| Formula | Space group | Case | Method | Average volume per atom [A^3/atom] |
|---|---|---|---|---|
| As4 Ir1 Ni1 Ru2 Sr2 | C222, #21 | ε_biax = -3.6% in the (010) plane | HSE | 18.9 |